Calculated properties

InGa5P3Sb3 (space group P1) by mBEEF => calculated gap between filled and empty levels 0.000 eV
HfSn<sub>2</sub>S<sub>6</sub> (space group No. 162) by rVV10 => formation energy -0.83 eV/atom